{"formula": "Cr4CH2", "sg": "Pbam", "case": "(130) surface plane", "xc": "r2SCAN meta-GGA", "WF [eV]": 4.3}
{"formula": "Y2MnNi2", "sg": "Cmce", "xc": "r2SCAN meta-GGA", "largest atom-resolved magnetic moment [Bohr magnetons]": 3.68, "saturation magnetization [T]": 0.00, "absolute spin polarisation at the Fermi level [%]": 0.00, "energy advantage of parallel spin alignment over the best alternative arrangement [meV per magnetic atom]": -33}
{"formula": "CaFeRuO4", "sg": "Pnma", "xc": "r2SCAN+U", "largest atom-resolved magnetic moment [Bohr magnetons]": 3.94, "saturation magnetization [T]": 0.00, "energy advantage of parallel spin alignment over the best alternative arrangement [meV per magnetic atom]": -9}
{"formula": "Tc9Ge", "sg": "Amm2", "xc": "the RPA on formation and cohesion (on r2SCAN's orbitals)", "formation energy from exact exchange plus RPA correlation (EXX+RPA) [eV atom⁻¹]": -0.07, "atomisation energy per atom within the random phase approximation (RPA) [eV atom⁻¹]": 6.69}